Simulation summary

* Ir<sub>3</sub>NbY<sub>2</sub> (P6<sub>3</sub>/mmc), Ta substitutional on Nb, substitution level 1/6: hybrid DFT (HSE06) density of states within about 0.4 eV of the Fermi level 0.518 states/eV per atom
* NiVP (P-62m), Cu substitutional on Ni, substitution level 1/9: hybrid DFT (HSE06) (remark: doubtful: the average over energy may be far from the value at the Fermi level itself, and can even change the other way) density of states within about 0.4 eV of the Fermi level 0.373 states/eV per atom
* Pb<sub>4</sub>Rh<sub>4</sub>TiHf<sub>3</sub>Li<sub>4</sub> (P-43m): DFT (PBEsol) onset of strong absorption (10 per μm) 1.562 eV, reflectance at 589 nm 57.03 %, refractive index at 589 nm 5.449, extinction coefficient at 589 nm 3.023, refractive index at 193 nm 1.049, extinction coefficient at 193 nm 2.275
* NbMoCr2N2 (P4mm), neutral N vacancy (next to 1 Cr, 4 Mo and 1 Nb), 24-atom cell, from the pure elements: SevenNet-0 (machine-learned potential) formation energy 1.12 eV
* CuPt<sub>2</sub>Co (P4/mmm): DFT (PBEsol) volume 13.1 Å³/atom
* Nb4O5 (P42/nmc), N substituting for O (site 1 of 2), 10% N: LDA (VWN)+SOC density of states within about 0.4 eV of the Fermi level 0.370 states/eV per atom
* (100) IrTaCa surface (P4/nmm), 11.1 Å thick: BEEF-vdW (remark: doubtful: it includes the strain energy of another functional's geometry) surface energy 1.56 J/m2
* Hf<sub>3</sub>C<sub>2</sub>Sb (P6<sub>3</sub>/mmc): DFT (PBEsol) density of states within about 0.4 eV of the Fermi level 0.325 states/eV per atom
* ordered Sn<sub>0.3</sub>Ge<sub>0.7</sub> (I-4m2): DFT (r2SCAN) density of states within about 0.4 eV of the Fermi level 0.081 states/eV per atom
* Al<sub>6</sub>PAs<sub>4</sub>Sb (Pm), Se substitutional on Sb, substitution level 1/4: DFT (r2SCAN) lattice constant a 6.993 Å, lattice constant b 4.023 Å, lattice constant c 9.880 Å, mean distance from the doped site to its 4 nearest neighbours 2.540 Å, change in volume per atom -1.314 %
* GaPdY (Pnma): DFT (PBEsol) volume 19.1 Å³/atom
* (110) NiSbAs surface (Pmn2<sub>1</sub>), 8.9 Å thick: DFT (r2SCAN) surface energy 0.64 J/m2
* KHClI (Pm), neutral vacancy on the H sublattice, calculated in a cell of 32 atoms: DFT (PBEsol) net spin moment of the cell 1 μB, largest spin moment on one atom 0.387 μB
* (10-10) InCuY surface (P-62m), 6.4 Å thick: HISS work function 3.25 eV
* Ti2ZrMoTe8, neutral Te vacancy (next to 2 Ti and 1 Zr) in a sheet, 24-atom cell: DFT (r2SCAN) (remark: not the ground state) height between the outermost atoms 3.627 Å, mean outward shift of the defect site's first shell of neighbours 0.374 Å, largest shift of a host atom 0.407 Å
* CuAl2-type Sn<sub>2</sub>Fe, Nb substitutional on Fe, 25% Nb doping: r2SCAN+rVV10 (remark: not the ground state) density of states within about 0.4 eV of the Fermi level 0.540 states/eV per atom, spin polarisation near the Fermi level -4.73 %, net spin moment of the cell 5.881 μB, largest spin moment on one atom 2.565 μB
* Rb4GaI5 (I4), (100) surface, 22.5 Å film: WC ionization energy 4.95 eV
* Bi<sub>2</sub>ZnBa<sub>2</sub> (Cmc2<sub>1</sub>): hybrid DFT (HSE06) calculated widest gap near the Fermi level 0.315 eV, calculated gap between filled and empty levels 0.315 eV
* ZnSe (Cmc2<sub>1</sub>): DFT (PBEsol) bulk modulus 65 GPa; vs measured: ZnSe (zincblende, F-43m): bulk modulus = 62 GPa (ultrasonic)
* CsAuZnTe2 (Cmme), Hg substituting for Au, 12.5% Hg: DFT (PBEsol) net spin moment of the cell 1 μB, largest spin moment on one atom 0.170 μB
* (110) ScYN<sub>2</sub> surface (I4<sub>1</sub>/amd), 13.3 Å thick: hybrid DFT (HSE06) electron affinity 2.10 eV
* GaIn<sub>3</sub>Se<sub>3</sub>S (Pmc2<sub>1</sub>), nanosheet, 1-layer slab: vdW-DF2 ionization energy 6.20 eV
* WTa<sub>2</sub>CN<sub>2</sub> (P3m1), neutral antisite Ta on the W sublattice, calculated in a cell of 24 atoms: DFT (r2SCAN) density of states within about 0.4 eV of the Fermi level 0.200 states/eV per atom
* MoSTe (Pmmn), nanosheet, 2L: r2SCAN+D3(BJ) calculated smallest direct gap 1.199 eV
* (100) Sc<sub>4</sub>SiPS<sub>2</sub> surface (I-4m2), 10.5 Å thick: DFT (PBEsol) (remark: doubtful) density of states within about 0.2 eV of the Fermi level 0.286 states/eV per atom
* Ga<sub>6</sub>InP<sub>7</sub> (R3m), neutral antisite In on the P sublattice (site 4 of 7), calculated in a cell of 42 atoms: hybrid DFT (HSE06) (remark: doubtful: the moment doesn't fit the electron count, so bands are partly filled on this k-mesh) calculated widest gap near the Fermi level 0.667 eV, calculated gap between filled and empty levels 0.000 eV, net spin moment of the cell 1 μB, largest spin moment on one atom 0.111 μB
* (101) ZnCu<sub>4</sub>La<sub>5</sub> surface (P4/mmm), 14.1 Å thick: DFT (PBEsol) surface energy 1.05 J/m2
* Sn<sub>4</sub>Mo<sub>3</sub>ReW<sub>4</sub> (Amm2): r2SCAN+rVV10 volume 18.4 Å³/atom
* Nb<sub>2</sub>Zr<sub>3</sub>CN<sub>4</sub> (Cm): hybrid DFT (HSE06) density of states within about 0.4 eV of the Fermi level 0.294 states/eV per atom
* IrNdSi<sub>3</sub> (I4mm): DFT (PBEsol) calculated band gap 0.00 eV
* Cu<sub>7</sub>PdPt<sub>4</sub> (P-3m1): DFT (PBEsol) density of states within about 0.4 eV of the Fermi level 0.430 states/eV per atom
* InNbTi<sub>2</sub> (Fm-3m): PET-OMAD-S (machine-learned potential) bulk modulus 125 GPa